Relaxed structures from a DFT study of O on P's site at the In core of the 30° Shockley partial in InP (F-43m)

They can include metastable forms and reference structures, such as a clean host or a free molecule. Learned potentials proposed many of the starting structures, and made any amorphous part.

The defect in the dipole's cell (In288OP287, charge +2, net moment 1 μB), relaxed in r2SCAN:
576
Lattice="22.3452 -20.4671 0.9988 21.172 20.4671 -0.9253 0 0 16.707" pbc="T T T"
P 13.005 9.786 -0.402
In 27.542 7.229 -0.262
P 27.514 9.779 -0.261
In 15.433 10.63 -0.276
In 29.908 10.642 -0.347
P 15.462 13.197 -0.256
In 17.972 3.837 -0.151
P 17.896 6.389 -0.224
P 25.145 6.374 -0.195
In 20.314 7.226 -0.189
P 20.285 9.782 -0.206
In 22.697 10.628 -0.203
P 22.699 13.183 -0.164
In 17.891 14.036 -0.174
In 25.104 14.034 -0.2
P 22.819 2.966 -0.102
In 25.218 3.822 -0.129
P 17.961 16.597 -0.083
P 25.127 16.589 -0.116
In 20.387 17.467 -0.059
In 15.862 0.443 0.038
In 22.945 0.414 0.035
P 13.523 -0.478 0.142
In 20.706 -2.984 0.175
In 28.005 -2.991 0.247
In 13.551 -3.032 0.294
P 30.528 -7.231 0.398
P 32.978 -3.747 0.388
In 11.177 -6.562 0.481
In 32.946 -6.339 0.492
P 11.228 -4.049 0.494
P 8.741 -7.287 0.617
In 6.345 -3.01 0.737
In 35.421 -2.985 0.852
P 6.387 -0.447 0.872
In 4.053 0.465 0.993
P 42.944 -0.439 1.096
In 40.555 0.426 1.161
P 4.395 3 1.242
P 35.668 -0.442 1.282
In 6.851 3.828 1.305
P 6.915 6.385 1.421
In 35.952 3.914 1.513
P 35.973 6.453 1.543
P 9.973 -0.637 1.632
P 33.546 3.118 1.576
In 9.355 7.198 1.619
P 11.892 2.921 1.721
In 31.164 7.243 1.656
P 31.146 9.793 1.702
In 11.792 10.659 1.669
In 14.304 3.824 1.849
In 28.861 3.84 1.847
P 14.244 6.382 1.768
P 28.772 6.387 1.811
P 16.652 9.789 1.825
In 26.31 10.628 1.837
P 26.465 2.972 1.944
P 21.528 6.376 1.907
In 16.669 7.228 1.855
In 23.936 7.225 1.895
P 23.905 9.779 1.883
In 19.074 10.629 1.882
P 19.09 13.189 1.919
P 26.306 13.182 1.873
In 21.506 14.041 1.935
P 19.19 2.977 1.96
In 21.602 3.822 1.977
P 21.562 16.6 2.026
In 23.975 17.466 1.999
P 31.307 -0.459 2.069
P 24.185 -0.441 2.122
In 12.243 0.41 2.145
In 19.353 0.428 2.142
In 26.577 0.42 2.093
In 33.553 0.655 2.129
In 21.903 -16.62 2.229
P 16.952 -0.426 2.189
P 19.475 -17.478 2.256
P 21.992 -14.064 2.326
In 24.414 -13.214 2.336
In 22 -6.39 2.341
P 21.936 -3.835 2.267
In 17.106 -2.978 2.301
In 24.348 -2.994 2.279
In 17.208 -13.177 2.392
P 24.44 -10.655 2.37
P 17.205 -10.63 2.421
In 19.616 -9.787 2.373
In 26.863 -9.813 2.419
P 26.857 -7.251 2.39
P 19.587 -7.233 2.357
In 14.755 -6.401 2.444
P 14.711 -3.846 2.408
P 29.24 -3.842 2.371
In 31.663 -2.992 2.427
In 29.279 -6.408 2.468
In 9.962 -3.101 2.476
P 31.723 -10.691 2.565
In 12.376 -9.812 2.56
P 12.358 -7.267 2.604
P 34.162 -7.228 2.607
In 7.534 -6.438 2.713
In 36.6 -6.423 2.831
P 7.559 -3.888 2.775
In 7.817 0.426 2.804
P 36.663 -3.858 2.924
In 39.109 -3.023 3.016
P 2.961 -0.441 3.1
P 39.366 -0.468 3.238
In 0.573 0.434 3.159
In 37.005 0.403 3.335
P 8.126 2.926 3.379
P 37.106 2.974 3.556
In 34.783 7.285 3.65
In 10.587 3.721 3.747
In 32.345 3.984 3.711
P 10.58 6.305 3.731
P 32.36 6.502 3.762
In 12.998 7.207 3.838
P 13.003 9.782 3.778
In 29.936 10.641 3.806
In 27.561 7.236 3.91
P 27.533 9.787 3.91
In 15.429 10.629 3.907
P 15.454 13.196 3.935
P 15.533 2.972 3.975
P 30.025 2.974 3.952
In 17.961 3.819 4.035
In 25.24 3.823 4.032
P 17.891 6.377 3.956
P 25.162 6.376 3.976
In 20.311 7.221 3.992
P 20.288 9.779 3.972
In 22.702 10.63 3.977
P 22.715 13.19 4.013
In 17.881 14.033 4.011
In 25.125 14.048 3.978
P 22.838 2.971 4.066
P 17.941 16.594 4.113
P 25.188 16.61 4.06
In 20.365 17.458 4.125
P 27.735 -0.462 4.217
P 20.594 -0.434 4.216
In 15.665 0.427 4.24
In 22.987 0.42 4.204
In 30.097 0.413 4.151
P 23.101 -17.474 4.319
In 25.532 -16.617 4.333
In 18.333 -16.613 4.384
P 25.617 -14.06 4.43
In 20.802 -13.201 4.424
P 23.209 -7.243 4.438
In 18.383 -6.388 4.448
P 18.324 -3.835 4.382
P 25.567 -3.85 4.387
In 20.726 -2.986 4.351
In 27.984 -3.009 4.433
P 13.225 -0.434 4.37
P 18.39 -14.057 4.464
In 28.045 -13.218 4.5
P 28.084 -10.654 4.519
P 20.813 -10.645 4.46
In 16.007 -9.788 4.52
In 23.23 -9.8 4.457
P 15.979 -7.24 4.516
In 25.628 -6.408 4.468
In 13.478 -2.984 4.474
P 13.606 -10.647 4.613
In 30.513 -9.812 4.634
P 30.527 -7.236 4.576
P 32.984 -3.76 4.566
In 11.116 -6.356 4.666
In 32.949 -6.351 4.671
P 11.059 -3.767 4.686
P 8.741 -7.273 4.784
In 6.433 -3.005 4.908
In 35.441 -3.007 5.01
P 6.728 -0.444 4.998
In 4.282 0.424 5.136
P 42.869 -0.447 5.292
In 33.55 0.667 5.308
P 35.784 -0.469 5.421
In 40.487 0.429 5.371
P 4.424 2.98 5.409
In 6.87 3.811 5.463
P 6.924 6.374 5.585
In 35.965 3.92 5.652
P 35.981 6.457 5.725
P 33.556 3.142 5.794
In 9.358 7.197 5.789
In 11.792 10.66 5.847
P 11.84 2.886 5.927
P 14.23 6.359 5.95
In 31.141 7.302 5.871
P 31.137 9.837 5.895
In 14.275 3.794 6.037
In 28.81 3.843 6.036
P 28.766 6.393 5.996
In 16.657 7.216 6.032
P 16.648 9.779 6.003
In 26.319 10.615 6.013
P 19.21 2.979 6.134
P 26.43 2.965 6.137
P 21.538 6.374 6.083
In 23.949 7.216 6.07
P 23.912 9.771 6.059
In 19.071 10.623 6.058
P 19.093 13.184 6.093
P 26.304 13.167 6.055
In 21.509 14.04 6.107
P 31.438 -0.408 6.215
In 21.626 3.821 6.153
P 21.569 16.6 6.194
In 23.981 17.475 6.157
P 16.977 -0.432 6.286
P 24.166 -0.446 6.318
In 19.372 0.429 6.278
In 26.552 0.414 6.3
In 21.92 -16.614 6.424
P 19.505 -17.48 6.466
P 21.996 -14.058 6.507
In 24.413 -13.201 6.517
P 24.443 -10.644 6.548
P 19.585 -7.231 6.542
In 21.998 -6.392 6.524
P 14.715 -3.85 6.534
P 21.931 -3.837 6.455
P 29.255 -3.827 6.545
In 17.108 -2.983 6.457
In 24.341 -2.997 6.462
In 17.216 -13.174 6.565
P 17.206 -10.626 6.605
In 19.617 -9.784 6.554
In 26.867 -9.805 6.6
P 26.864 -7.242 6.568
In 14.763 -6.402 6.602
In 29.287 -6.396 6.645
In 31.676 -2.953 6.592
In 12.104 0.402 6.566
P 31.724 -10.693 6.741
In 12.38 -9.813 6.692
P 12.364 -7.269 6.693
P 34.159 -7.228 6.79
In 7.537 -6.47 6.901
In 9.927 -3.103 6.916
In 36.59 -6.404 7.019
P 7.532 -3.92 6.995
P 36.633 -3.834 7.128
In 39.08 -3.002 7.202
P 2.991 -0.429 7.191
In 7.677 0.444 7.23
In 0.596 0.435 7.279
P 39.258 -0.44 7.443
In 36.874 0.468 7.588
P 8.082 2.964 7.579
P 9.93 -0.63 7.741
P 37.085 3.017 7.739
In 34.773 7.307 7.824
In 10.556 3.742 7.943
In 32.349 3.947 7.92
P 10.571 6.321 7.91
P 32.363 6.481 7.937
In 12.994 7.213 8.015
P 13.004 9.788 7.956
In 29.923 10.619 8.014
P 15.562 2.977 8.146
P 30.014 3.002 8.133
P 17.899 6.388 8.13
In 27.561 7.217 8.102
P 20.288 9.78 8.147
P 27.524 9.768 8.097
In 15.43 10.635 8.082
In 22.702 10.625 8.149
P 15.458 13.203 8.11
In 17.977 3.836 8.202
In 25.249 3.817 8.24
P 25.159 6.369 8.164
In 20.319 7.225 8.164
P 22.702 13.181 8.189
In 17.887 14.041 8.181
In 25.108 14.031 8.152
P 25.13 16.586 8.237
In 30.188 0.461 8.28
P 22.841 2.968 8.259
P 17.954 16.603 8.275
In 20.381 17.469 8.295
P 20.55 -0.428 8.403
P 27.808 -0.441 8.373
In 15.863 0.443 8.393
In 22.955 0.415 8.394
P 23.114 -17.476 8.506
In 25.545 -16.619 8.502
In 20.71 -2.98 8.53
P 13.525 -0.478 8.496
In 18.328 -16.609 8.569
P 18.391 -14.053 8.643
P 25.622 -14.062 8.599
In 20.803 -13.2 8.603
P 20.819 -10.644 8.636
In 23.234 -9.797 8.636
P 23.217 -7.24 8.615
In 18.37 -6.381 8.628
In 25.635 -6.399 8.645
P 18.302 -3.826 8.562
P 25.58 -3.841 8.563
In 13.552 -3.033 8.647
In 27.996 -2.992 8.606
In 28.054 -13.229 8.67
P 28.086 -10.662 8.695
In 15.993 -9.778 8.697
P 15.961 -7.227 8.697
P 32.966 -3.753 8.741
P 13.581 -10.613 8.79
In 30.513 -9.814 8.811
P 30.524 -7.237 8.754
In 11.18 -6.565 8.833
In 32.942 -6.342 8.85
P 11.229 -4.051 8.847
P 8.747 -7.305 8.973
In 6.348 -3.015 9.088
In 35.398 -2.936 9.208
P 6.388 -0.45 9.225
In 4.055 0.464 9.347
P 42.923 -0.435 9.447
In 40.527 0.429 9.509
P 35.591 -0.387 9.641
P 4.397 3 9.599
In 6.853 3.83 9.66
In 35.945 3.926 9.841
P 6.916 6.387 9.777
P 35.978 6.465 9.896
P 9.974 -0.638 9.985
P 33.527 3.216 10.034
In 9.356 7.201 9.974
In 11.792 10.668 10.025
P 11.892 2.921 10.072
P 14.245 6.383 10.121
In 31.17 7.246 10.071
P 31.149 9.796 10.091
In 14.304 3.825 10.2
P 28.781 6.382 10.191
In 16.669 7.229 10.206
In 23.94 7.223 10.248
P 16.653 9.789 10.178
P 23.908 9.777 10.236
In 19.075 10.631 10.233
In 26.314 10.626 10.189
P 26.309 13.179 10.226
P 19.194 2.977 10.313
P 26.484 2.97 10.337
In 21.607 3.821 10.329
In 28.886 3.832 10.275
P 21.532 6.375 10.26
P 19.091 13.191 10.27
In 21.507 14.043 10.285
In 23.975 17.466 10.35
P 31.299 -0.442 10.411
P 21.562 16.602 10.377
P 16.955 -0.424 10.543
P 24.198 -0.439 10.481
In 12.244 0.411 10.498
In 19.356 0.428 10.496
In 26.596 0.415 10.454
In 21.903 -16.621 10.607
P 21.938 -3.833 10.623
In 24.35 -2.992 10.635
In 33.504 0.763 10.605
P 19.477 -17.48 10.662
P 21.992 -14.064 10.686
In 17.211 -13.17 10.737
In 24.414 -13.214 10.694
P 24.44 -10.654 10.727
In 19.618 -9.783 10.725
P 19.589 -7.23 10.712
P 26.857 -7.249 10.745
In 22.002 -6.388 10.696
P 29.238 -3.837 10.725
In 17.107 -2.977 10.655
P 17.208 -10.624 10.772
In 26.863 -9.811 10.774
In 14.756 -6.399 10.799
In 29.278 -6.402 10.822
P 14.713 -3.844 10.763
In 9.963 -3.102 10.829
In 31.656 -2.965 10.77
P 31.724 -10.687 10.921
In 12.378 -9.81 10.91
P 12.36 -7.265 10.959
P 34.16 -7.217 10.966
In 7.537 -6.442 11.064
P 7.561 -3.891 11.127
In 36.59 -6.389 11.187
In 7.82 0.426 11.155
P 36.639 -3.817 11.286
In 39.094 -3.011 11.369
P 2.956 -0.44 11.45
In 0.567 0.434 11.506
P 39.339 -0.456 11.59
In 36.962 0.382 11.713
P 8.13 2.926 11.731
P 36.997 2.964 11.943
In 34.782 7.3 11.996
In 10.59 3.722 12.1
P 10.582 6.307 12.084
P 13.005 9.786 12.131
P 32.385 6.461 12.185
In 13 7.209 12.191
In 29.929 10.654 12.174
P 15.53 2.971 12.327
In 32.459 3.932 12.263
P 17.89 6.376 12.307
P 25.158 6.378 12.335
In 20.309 7.222 12.341
In 27.555 7.241 12.272
P 20.287 9.78 12.323
P 27.529 9.792 12.269
In 15.429 10.636 12.256
In 22.701 10.633 12.326
P 15.454 13.204 12.279
In 25.124 14.05 12.327
P 22.832 2.97 12.425
P 30.108 2.961 12.384
In 17.958 3.819 12.384
In 25.231 3.824 12.397
P 22.715 13.192 12.363
In 17.882 14.039 12.361
P 25.188 16.612 12.41
In 30.141 0.384 12.545
P 17.939 16.6 12.459
In 20.364 17.46 12.475
P 27.759 -0.453 12.584
P 20.596 -0.435 12.571
In 15.664 0.427 12.593
In 22.991 0.419 12.559
P 23.109 -17.476 12.685
In 25.537 -16.615 12.691
P 18.324 -3.837 12.737
P 25.573 -3.846 12.743
In 20.726 -2.987 12.706
P 13.224 -0.433 12.723
In 18.257 -16.622 12.765
P 18.371 -14.066 12.817
P 25.62 -14.058 12.786
In 20.789 -13.209 12.78
P 20.807 -10.651 12.814
In 23.225 -9.802 12.812
P 23.21 -7.244 12.793
In 18.383 -6.39 12.803
In 25.63 -6.405 12.824
In 13.478 -2.983 12.829
In 27.99 -3.001 12.792
In 28.048 -13.213 12.856
P 28.087 -10.649 12.874
In 16.01 -9.79 12.873
P 15.979 -7.243 12.871
P 30.531 -7.224 12.93
P 32.979 -3.73 12.916
P 13.605 -10.64 12.968
In 30.515 -9.802 12.989
In 11.115 -6.354 13.02
In 32.948 -6.324 13.026
P 11.059 -3.766 13.041
P 8.738 -7.263 13.144
In 6.433 -3.003 13.257
P 6.728 -0.442 13.348
In 35.42 -2.933 13.377
In 4.282 0.425 13.486
In 33.565 0.923 13.464
P 42.867 -0.445 13.64
In 40.483 0.427 13.715
P 35.74 -0.395 13.833
P 4.433 2.979 13.762
In 6.876 3.812 13.816
P 6.928 6.376 13.938
In 35.75 3.867 14.02
O 33.577 3.237 14.145
P 35.918 6.407 14.08
In 9.361 7.201 14.142
In 31.139 7.311 14.242
In 11.793 10.666 14.198
P 11.841 2.887 14.28
P 14.23 6.359 14.302
P 31.135 9.842 14.259
In 14.275 3.794 14.39
In 28.807 3.843 14.402
P 21.529 6.376 14.435
P 28.764 6.395 14.354
In 16.657 7.216 14.382
In 23.937 7.223 14.42
P 16.649 9.779 14.35
P 23.903 9.777 14.411
In 19.071 10.624 14.408
In 26.308 10.624 14.365
P 19.094 13.184 14.442
P 26.299 13.176 14.408
P 19.198 2.977 14.485
P 26.43 2.965 14.496
In 21.609 3.822 14.502
In 21.509 14.041 14.457
P 21.57 16.601 14.543
In 23.981 17.475 14.508
P 16.974 -0.434 14.639
P 31.559 -0.293 14.613
In 19.369 0.427 14.629
P 24.169 -0.447 14.675
In 26.557 0.413 14.655
P 19.481 -17.482 14.817
In 21.904 -16.613 14.776
P 21.93 -3.843 14.809
In 17.106 -2.985 14.811
In 24.341 -3 14.816
P 21.991 -14.057 14.86
In 17.179 -13.221 14.917
In 24.411 -13.198 14.87
P 24.447 -10.639 14.902
In 19.599 -9.806 14.907
P 19.578 -7.248 14.896
P 26.879 -7.226 14.921
In 21.991 -6.4 14.877
P 14.713 -3.853 14.888
P 29.294 -3.785 14.898
In 31.719 -2.864 14.948
In 12.104 0.403 14.919
P 17.184 -10.663 14.958
In 12.377 -9.811 15.048
In 26.871 -9.793 14.953
P 12.362 -7.268 15.048
In 14.762 -6.405 14.956
In 29.304 -6.364 14.998
P 31.727 -10.689 15.093
P 34.161 -7.22 15.138
In 7.529 -6.455 15.254
P 7.528 -3.909 15.348
In 9.926 -3.1 15.27
In 36.593 -6.398 15.361
P 36.64 -3.828 15.459
P 2.993 -0.429 15.541
In 39.087 -3 15.554
In 0.599 0.434 15.627
In 7.676 0.444 15.582
P 39.295 -0.443 15.806
In 36.915 0.441 15.931
P 8.084 2.963 15.933
P 9.929 -0.628 16.095
P 36.987 3.001 16.061
In 32.487 3.843 16.065
P 32.396 6.394 16.248
In 34.77 7.312 16.183
In 10.558 3.741 16.297
P 10.572 6.32 16.263
P 30.096 3.003 16.438
In 12.995 7.211 16.368
P 15.559 2.976 16.5
In 30.188 0.461 16.624
P 27.813 -0.438 16.735
P 23.118 -17.476 16.845
In 25.548 -16.618 16.848
P 20.543 -0.432 16.754
In 18.261 -16.615 16.891
P 25.623 -14.061 16.95
P 18.299 -3.831 16.915
P 25.587 -3.839 16.915
P 18.372 -14.063 16.995
In 20.79 -13.208 16.954
In 28.055 -13.227 17.021
P 20.812 -10.651 16.989
P 28.088 -10.659 17.047
In 23.229 -9.8 16.988
P 15.959 -7.235 17.05
P 23.217 -7.242 16.968
In 18.368 -6.386 16.98
In 25.636 -6.399 16.996
P 13.578 -10.615 17.145
In 15.992 -9.787 17.051
In 30.514 -9.81 17.162
